First-principles data

| Compound | System | Theory | r(H-P), bond formed, in the product geometry [Å] | r(O-In), bond formed, in the product geometry [Å] |
|---|---|---|---|---|
| pristine InP(110) surface | reaction MeOH → OMe* + H* (dissociative adsorption), A = 1.47 nm² per surface cell | r2SCAN+rVV10 | 1.42 | 2.02 |